Calculated properties

Task: estimate the DFT-r2SCAN result for Ir2Ge3 (No. 167).
Answer: number of 5d electrons per iridium atom in filled states 8.0, DOS-weighted average of E − EF over occupied Ir 5d states -3.57 eV, number of 4s electrons per germanium atom in filled states 1.5, DOS-weighted average of E − EF over occupied Ge 4s states -9.02 eV, number of 4p electrons per germanium atom in filled states 2.5 and DOS-weighted average of E − EF over occupied Ge 4p states -3.90 eV

Q: What does DFT-r2SCAN give for Mo2W3Nb3 (No. 71)?
A: The number of 4d electrons per niobium atom in filled states is 4.2, the DOS-weighted average of E − EF over occupied Nb 4d states is -2.23 eV, the number of 5d electrons per tungsten atom in filled states is 4.9, the DOS-weighted average of E − EF over occupied W 5d states is -2.43 eV, the number of 4d electrons per molybdenum atom in filled states is 5.2 and the DOS-weighted average of E − EF over occupied Mo 4d states is -2.38 eV.